Simulation summary

compound	symmetry	system	method	remark	change in net magnetic moment per vacancy [μ_B]
Sc₂Zr₂N₃	C2/m	neutral nitrogen vacancy	DFT-r2SCAN	-	0.00
Y₄Zr₃O₁₂	P-1	neutral oxygen vacancy	DFT-r2SCAN	-	0.00
DyHf4N6	Cmcm	neutral N vacancy	DFT-r2SCAN	4f moments left out	0.00
ordered PbZr₀.₂Ti₀.₈O₃	Cmm2	neutral lead vacancy	DFT-r2SCAN	-	0.00
Cu₂CdGeTe₂Se₂	C2	neutral tellurium vacancy	DFT-r2SCAN	-	0.00
Mn₃Pd₅Sn₂	R-3m	neutral manganese vacancy	DFT-r2SCAN	-	-4.34
LaPd₂Cu	I4/mmm	neutral copper vacancy	DFT-r2SCAN	-	0.00
Zr7N8	P-1	neutral N vacancy	DFT-r2SCAN	-	0.00
NaNiAsO₄	R-3	neutral oxygen vacancy	DFT-r2SCAN	-	0.00
Cu₂NiO₄	C2/c	neutral oxygen vacancy	DFT-r2SCAN	-	0.00
Sc₆GaTe₃S₂	C2/m	neutral gallium vacancy	r2SCAN+rVV10	-	0.00
Ba3La2O6	P-3m1	neutral O vacancy	DFT-r2SCAN	-	1.08
InTi₄N₃	P6₃/mmc	neutral indium vacancy	DFT-r2SCAN	-	0.00
Na₂Fe₂Ge₂N	C2/m	neutral nitrogen vacancy	DFT-r2SCAN	-	0.00
AgBO₂	Cc	neutral oxygen vacancy	DFT-r2SCAN	-	0.00
CuPdS₂	Pmna	neutral copper vacancy	DFT-r2SCAN	-	0.00
Ba₂Ni₂CuN₂	Cmce	neutral nitrogen vacancy	DFT-r2SCAN	-	0.87
Ag₂Zn₂TeO₆	C2/m	neutral oxygen vacancy	DFT-r2SCAN	-	0.00
K2Fe2O(BO3)2	P321	neutral O vacancy	r2SCAN+U	-	0.00
α-Bi₂Te₃	-	neutral tellurium vacancy	r2SCAN+rVV10	-	0.00
Zn3Ga2Se6	C2	neutral Se vacancy	DFT-r2SCAN	-	0.00
Cs2CdS2	Ibam	neutral Cd vacancy	r2SCAN+rVV10	-	0.00
Y₇Cu₂Te₂	Imm2	neutral copper vacancy	r2SCAN+rVV10	-	1.53
ordered CuBSe₀.₅S₁.₅	C2	neutral copper vacancy	DFT-r2SCAN	-	0.00